DFT results

RhMg2Ca (space group #62)
functional: DFT-r2SCAN
rms vibrational amplitude of calcium along a single axis at T = 298 K: 0.109 Å
rms vibrational amplitude of magnesium along a single axis at T = 298 K: 0.106 Å
rms vibrational amplitude of rhodium along a single axis at T = 298 K: 0.102 Å

Ca4P2Te (space group #122)
functional: r2SCAN+rVV10
rms vibrational amplitude of calcium along a single axis at T = 298 K: 0.105 Å
rms vibrational amplitude of phosphorus along a single axis at T = 298 K: 0.098 Å
rms vibrational amplitude of tellurium along a single axis at T = 298 K: 0.093 Å

Gd3AuO6 (space group P-1)
functional: DFT-r2SCAN
rms vibrational amplitude of gadolinium along a single axis at T = 298 K: 0.085 Å
rms vibrational amplitude of gold along a single axis at T = 298 K: 0.063 Å
rms vibrational amplitude of oxygen along a single axis at T = 298 K: 0.089 Å

Cu2O3 (space group #43)
functional: DFT-r2SCAN
rms vibrational amplitude of copper along a single axis at T = 298 K: 0.069 Å
rms vibrational amplitude of oxygen along a single axis at T = 298 K: 0.080 Å

Y2O2Se (space group #164)
functional: DFT-r2SCAN
rms vibrational amplitude of yttrium along a single axis at T = 298 K: 0.065 Å
rms vibrational amplitude of oxygen along a single axis at T = 298 K: 0.076 Å
rms vibrational amplitude of selenium along a single axis at T = 298 K: 0.073 Å

CuEr3GeS7 (space group #173)
functional: DFT-r2SCAN
rms vibrational amplitude of erbium along a single axis at T = 298 K: 0.092 Å
rms vibrational amplitude of copper along a single axis at T = 298 K: 0.112 Å
rms vibrational amplitude of germanium along a single axis at T = 298 K: 0.081 Å
rms vibrational amplitude of sulfur along a single axis at T = 298 K: 0.089 Å

In7S10 (space group R32)
functional: r2SCAN+rVV10
rms vibrational amplitude of indium along a single axis at T = 298 K: 0.128 Å
rms vibrational amplitude of sulfur along a single axis at T = 298 K: 0.136 Å

Ga8As7P (space group #216)
functional: DFT-r2SCAN
rms vibrational amplitude of gallium along a single axis at T = 298 K: 0.091 Å
rms vibrational amplitude of arsenic along a single axis at T = 298 K: 0.084 Å
rms vibrational amplitude of phosphorus along a single axis at T = 298 K: 0.083 Å

CaAs2 (space group #11)
functional: DFT-r2SCAN
rms vibrational amplitude of calcium along a single axis at T = 298 K: 0.104 Å
rms vibrational amplitude of arsenic along a single axis at T = 298 K: 0.102 Å

CuAgPO4 (space group #82)
functional: DFT-r2SCAN
rms vibrational amplitude of silver along a single axis at T = 298 K: 0.114 Å
rms vibrational amplitude of copper along a single axis at T = 298 K: 0.100 Å
rms vibrational amplitude of phosphorus along a single axis at T = 298 K: 0.083 Å
rms vibrational amplitude of oxygen along a single axis at T = 298 K: 0.109 Å

HgNa2O2 (space group #139)
functional: DFT-r2SCAN
rms vibrational amplitude of sodium along a single axis at T = 298 K: 0.112 Å
rms vibrational amplitude of mercury along a single axis at T = 298 K: 0.101 Å
rms vibrational amplitude of oxygen along a single axis at T = 298 K: 0.110 Å

Sr2BiInO6 (space group P21/c)
functional: DFT-r2SCAN
rms vibrational amplitude of strontium along a single axis at T = 298 K: 0.086 Å
rms vibrational amplitude of bismuth along a single axis at T = 298 K: 0.057 Å
rms vibrational amplitude of indium along a single axis at T = 298 K: 0.063 Å
rms vibrational amplitude of oxygen along a single axis at T = 298 K: 0.094 Å

half-Heusler PtGdSb
functional: DFT-r2SCAN
rms vibrational amplitude of gadolinium along a single axis at T = 298 K: 0.071 Å
rms vibrational amplitude of platinum along a single axis at T = 298 K: 0.084 Å
rms vibrational amplitude of antimony along a single axis at T = 298 K: 0.071 Å

Mn3O4 (space group #141)
functional: r2SCAN+U
rms vibrational amplitude of manganese along a single axis at T = 298 K: 0.074 Å
rms vibrational amplitude of oxygen along a single axis at T = 298 K: 0.080 Å

RuBiSe (space group #14)
functional: DFT-r2SCAN
rms vibrational amplitude of bismuth along a single axis at T = 298 K: 0.066 Å
rms vibrational amplitude of ruthenium along a single axis at T = 298 K: 0.058 Å
rms vibrational amplitude of selenium along a single axis at T = 298 K: 0.066 Å

RuBi6O12 (space group #2)
functional: DFT-r2SCAN
rms vibrational amplitude of bismuth along a single axis at T = 298 K: 0.090 Å
rms vibrational amplitude of ruthenium along a single axis at T = 298 K: 0.084 Å
rms vibrational amplitude of oxygen along a single axis at T = 298 K: 0.115 Å

BiSiTe3 (space group #162)
functional: r2SCAN+rVV10
rms vibrational amplitude of bismuth along a single axis at T = 298 K: 0.136 Å
rms vibrational amplitude of silicon along a single axis at T = 298 K: 0.121 Å
rms vibrational amplitude of tellurium along a single axis at T = 298 K: 0.129 Å

CrAlPtO6 (space group #102)
functional: DFT-r2SCAN
rms vibrational amplitude of platinum along a single axis at T = 298 K: 0.043 Å
rms vibrational amplitude of aluminum along a single axis at T = 298 K: 0.058 Å
rms vibrational amplitude of chromium along a single axis at T = 298 K: 0.052 Å
rms vibrational amplitude of oxygen along a single axis at T = 298 K: 0.064 Å

tau-AlMn
functional: DFT-r2SCAN
rms vibrational amplitude of manganese along a single axis at T = 298 K: 0.070 Å
rms vibrational amplitude of aluminum along a single axis at T = 298 K: 0.072 Å

monoclinic double perovskite NbSmSr2O6
functional: DFT-r2SCAN
rms vibrational amplitude of strontium along a single axis at T = 298 K: 0.090 Å
rms vibrational amplitude of samarium along a single axis at T = 298 K: 0.068 Å
rms vibrational amplitude of niobium along a single axis at T = 298 K: 0.060 Å
rms vibrational amplitude of oxygen along a single axis at T = 298 K: 0.095 Å

Ca4YO10B3 (space group #8)
functional: DFT-r2SCAN
rms vibrational amplitude of calcium along a single axis at T = 298 K: 0.092 Å
rms vibrational amplitude of yttrium along a single axis at T = 298 K: 0.078 Å
rms vibrational amplitude of boron along a single axis at T = 298 K: 0.080 Å
rms vibrational amplitude of oxygen along a single axis at T = 298 K: 0.104 Å

ReO2Cl3 (space group Pnnm)
functional: r2SCAN+rVV10
rms vibrational amplitude of rhenium along a single axis at T = 298 K: 0.133 Å
rms vibrational amplitude of oxygen along a single axis at T = 298 K: 0.167 Å
rms vibrational amplitude of chlorine along a single axis at T = 298 K: 0.158 Å

Ca3BiP (space group Pnma)
functional: r2SCAN+rVV10
rms vibrational amplitude of calcium along a single axis at T = 298 K: 0.132 Å
rms vibrational amplitude of bismuth along a single axis at T = 298 K: 0.127 Å
rms vibrational amplitude of phosphorus along a single axis at T = 298 K: 0.098 Å

IrCa3O6 (space group #148)
functional: DFT-r2SCAN
rms vibrational amplitude of calcium along a single axis at T = 298 K: 0.079 Å
rms vibrational amplitude of iridium along a single axis at T = 298 K: 0.060 Å
rms vibrational amplitude of oxygen along a single axis at T = 298 K: 0.084 Å

Be3ZnRbF9 (space group #188)
functional: DFT-r2SCAN
rms vibrational amplitude of rubidium along a single axis at T = 298 K: 0.160 Å
rms vibrational amplitude of zinc along a single axis at T = 298 K: 0.103 Å
rms vibrational amplitude of beryllium along a single axis at T = 298 K: 0.104 Å
rms vibrational amplitude of fluorine along a single axis at T = 298 K: 0.142 Å

Mg2VO3 (space group Immm)
functional: r2SCAN+U
rms vibrational amplitude of magnesium along a single axis at T = 298 K: 0.064 Å
rms vibrational amplitude of vanadium along a single axis at T = 298 K: 0.055 Å
rms vibrational amplitude of oxygen along a single axis at T = 298 K: 0.064 Å

ilmenite-type TiNiO3
functional: r2SCAN+U
rms vibrational amplitude of nickel along a single axis at T = 298 K: 0.064 Å
rms vibrational amplitude of titanium along a single axis at T = 298 K: 0.061 Å
rms vibrational amplitude of oxygen along a single axis at T = 298 K: 0.070 Å

Rb2PtAs2 (space group Cmcm)
functional: r2SCAN+rVV10
rms vibrational amplitude of rubidium along a single axis at T = 298 K: 0.160 Å
rms vibrational amplitude of platinum along a single axis at T = 298 K: 0.142 Å
rms vibrational amplitude of arsenic along a single axis at T = 298 K: 0.138 Å

K2Mn3(HPO3)4 (space group R-3m)
functional: r2SCAN+U
rms vibrational amplitude of potassium along a single axis at T = 298 K: 0.123 Å
rms vibrational amplitude of manganese along a single axis at T = 298 K: 0.096 Å
rms vibrational amplitude of hydrogen along a single axis at T = 298 K: 0.163 Å
rms vibrational amplitude of phosphorus along a single axis at T = 298 K: 0.087 Å
rms vibrational amplitude of oxygen along a single axis at T = 298 K: 0.113 Å

Cu3Au-type Ir3Hf
functional: DFT-r2SCAN
rms vibrational amplitude of hafnium along a single axis at T = 298 K: 0.052 Å
rms vibrational amplitude of iridium along a single axis at T = 298 K: 0.050 Å

GeB3 (space group #74)
functional: DFT-r2SCAN
rms vibrational amplitude of germanium along a single axis at T = 298 K: 0.064 Å
rms vibrational amplitude of boron along a single axis at T = 298 K: 0.061 Å

orthorhombic AlLi3F6
functional: DFT-r2SCAN
rms vibrational amplitude of lithium along a single axis at T = 298 K: 0.122 Å
rms vibrational amplitude of aluminum along a single axis at T = 298 K: 0.077 Å
rms vibrational amplitude of fluorine along a single axis at T = 298 K: 0.100 Å